DFT results

- AlSiP3 in Pnma, no. 62, (011) face: r²SCAN surface energy σ 0.90 J/m²
- Ta5Ge3 in I4/mcm, no. 140, (310) face: r²SCAN surface energy σ 2.24 J/m²
- LiCaAs in Pnma, no. 62, (001) face: r2SCAN+rVV10 surface energy σ 1.00 J/m²
- WRu5Si4 in P4/mmm, (001) surface: r²SCAN surface energy σ 2.18 J/m²
- A15 V3Ir in Pm-3n, (321) surface: r²SCAN surface energy σ 3.38 J/m²
- Gd3Pd4Zn4 in Immm, no. 71, (011) face: r²SCAN surface energy σ 1.17 J/m²
- FeRh6B3 in Cm, no. 8, (110) face: r²SCAN surface energy σ 2.10 J/m²
- HfZr5N6 in P63/mcm, (11-22) surface: PBEsol surface energy σ 2.30 J/m²
- Be2TeSe in I-42d, no. 122, (103) face: r²SCAN surface energy σ 0.65 J/m²
- Cu2TeS in Pca2_1, no. 29, (100) face: r²SCAN surface energy σ 0.26 J/m²
- PH4Br (phosphonium bromide) in P4/nmm, no. 129, (102) face: r2SCAN+rVV10 surface energy σ 0.44 J/m²
- Nb2Co3Ga in P63/mmc, (0001) surface: r²SCAN surface energy σ 2.39 J/m²
- manganese metagermanate perovskite, (140) face: r²SCAN surface energy σ 1.03 J/m²
- Mo6ZnSi in Pm-3, no. 200, (312) face: r²SCAN surface energy σ 3.05 J/m²
- Mn2Ge in P6_3/mmc, no. 194, (10-12) face: r²SCAN surface energy σ 1.17 J/m²
- GdPdZn2 in Cmcm, no. 63, (041) face: r²SCAN surface energy σ 1.20 J/m²
- Sc3Ir2In3 in P-62m, no. 189, (11-21) face: r²SCAN surface energy σ 1.25 J/m²
- wurtzite beryllia, (10-10) face: r²SCAN surface energy σ 1.57 J/m²
- AgSb2F12 (silver(II) hexafluoroantimonate) in P-1, no. 2, (100) face: r2SCAN+rVV10 surface energy σ 0.22 J/m²
- MgCrVO4 in Imma, no. 74, (211) face: r²SCAN (remark: may be polar) surface energy σ 1.73 J/m²
- Sr3Sc4O9 in R3, (01-15) surface: r²SCAN surface energy σ 1.19 J/m²
- Sc5O7 in C2/m, (001) surface: r²SCAN surface energy σ 1.29 J/m²
- DyMgIn in P-62m, (30-31) surface: r²SCAN surface energy σ 1.21 J/m²
- YV6Sn6 in P6/mmm, no. 191, (20-21) face: r2SCAN+rVV10 surface energy σ 1.87 J/m²